1. YMn2Pd9 [P4/mmm], V substituting for Mn, 1 in 4: GGA-PBEsol (remark: not the ground state) DOS within ~0.4 eV of EF 0.769 states/eV per atom, degree of spin polarisation around EF 9.05 %, total magnetization of the cell 12.19 μB, max. atomic spin moment ms 3.916 μB
2. CuYSTe [P21/c, no. 14], (010)-oriented surface, film thickness 7.4 Å: GGA-PBEsol electron affinity χ 4.32 eV
3. Pt2Sc3 [P-3m1, no. 164], (10-10)-oriented surface, film thickness 15.7 Å: GGA-PBEsol DOS within ~0.2 eV of EF 0.778 states/eV per atom
4. ZnScMg2 [P4mm, no. 99], substitutional cadmium on the zinc site, 1-in-8 replacement: GGA-PBEsol energy of substitution 0.13 eV
5. ordered Hf0.5Zr0.5Zn2 [F-43m, no. 216], neutral zinc monovacancy, 24-atom host supercell: LAK DOS within ~0.4 eV of EF 0.896 states/eV per atom
6. VTi4N4 [I4/m, no. 87], (001)-oriented surface, film thickness 6.3 Å: r²SCAN DOS within ~0.2 eV of EF 0.398 states/eV per atom, degree of spin polarisation around EF 11.90 %, max. atomic spin moment ms 1.456 μB
7. TiMoAl4 [I-4m2], neutral Mo vacancy, 48-atom cell, from the pure elements: r²SCAN+SOC (remark: doubtful: it includes the strain energy of another functional's geometry) formation energy 0.50 eV
8. Pt4Ru5 [I4/mmm, no. 139], (110)-oriented surface, film thickness 11.5 Å: GGA-PBEsol electron work function 5.33 eV
9. BaBF5 [Pmn21, no. 31], (100)-oriented surface, film thickness 12.4 Å: sX-LDA (remark: doubtful: the run may have ended in a false, metastable or unconverged electronic or spin state) theoretical Eg 9.01 eV
10. YAlSi [P-62m]: HSE theoretical Eg 0.00 eV
11. AuIr2La3Mg3 [P31m, no. 157], neutral interstitial magnesium, 27-atom cell, chemical potentials of the pure elements: rVV10 (remark: doubtful: it includes the strain energy of another functional's geometry) formation energy 3.51 eV
12. pyrite iridium dioxide, substitutional selenium on the iridium site, 1-in-16 replacement: HSE energy of substitution 1.86 eV